Calculated properties

Formula; Functional; Minimum adatom–Rh distance in the ground-state adsorption geometry [angstrom]; Vertical distance above the outermost atom of the clean surface, at the minimum-energy site [angstrom]; Atoms-in-molecules (AIM) charge at the lowest-energy site [e]; Adatom local spin magnetic moment, magnitude, by Hirshfeld analysis at the energetically most favorable site [Bohr magnetons]; E_hcp − E_fcc [eV]
adsorbed Ni monomer on Rh(111) stretched biaxially by 3%; DFT-PBEsol; 2.33; 1.54; 0.15; 0.56; -0.112